FeB in Cmcm, Zr substituting for Fe, 1 in 12
functional: rev-vdW-DF2
density of states within about 0.4 eV of the Fermi energy: 0.749 states/eV per atom
spin polarization P close to the Fermi level: -39.73 %
net μ_spin per cell: 10.26 μ_B
largest atomic spin magnetic moment: 1.205 μ_B

ZnCuTe2(11-20) surface in P3m1, #156, 6.2 Å film
functional: hybrid DFT (HSE06)
electron work function: 5.70 eV

In3TlSc4Se8 in R-3m, #166
functional: DFT (LDA)
remark: doubtful: it includes the strain energy of another functional's geometry
formation energy referenced to the R-3m phases of ScInSe2 and ScTlSe2: 0.450 meV atom⁻¹

Bi5SbSe2Te7 in P1, #1, neutral Bi vacancy defect (site 2 of 5), 30-atom cell, from the pure elements
functional: rVV10
formation energy E_f: 2.17 eV

InRh2Mg in Fm-3m, #225
functional: DFT (PBEsol)
V/N: 15.4 Å³/atom

Cr2Zr3N5 in C2/m, #12, neutral Cr vacancy defect, 30-atom cell
functional: DFT (PBEsol)
density of states within about 0.4 eV of the Fermi energy: 0.257 states/eV per atom
spin polarization P close to the Fermi level: -26.92 %
net μ_spin per cell: 10.29 μ_B
largest atomic spin magnetic moment: 2.101 μ_B

Sc5Sb4Se in I4/m
functional: HISS
density of states within about 0.4 eV of the Fermi energy: 0.231 states/eV per atom

calcium silicon nitride in Pna21, #33, N-site O (site 1 of 2), 1 in 16
functional: hybrid DFT (HSE06)
remark: doubtful: it includes the strain energy of another functional's geometry
substitution energy: -0.35 eV

geikielite (MgTiO3) in R-3, (10-11) surface, 8.3 Å film
functional: DFT (PBEsol)
surface energy per unit area: 1.43 J/m2

Zn2In2S5 in R3m, sheet, 1 layer
functional: r²SCAN+D3(BJ)
energy of cleavage: 0.88 J/m2

Ga5In3P7As in Pmm2, #25, neutral In vacancy defect (site 1 of 3), 32-atom cell, from the pure elements
functional: OFR2
remark: doubtful: it includes the strain energy of another functional's geometry
formation energy E_f: 4.16 eV

TaZrHfS6 in P3m1, #156
functional: hybrid DFT (HSE06)
density of states within about 0.4 eV of the Fermi energy: 0.217 states/eV per atom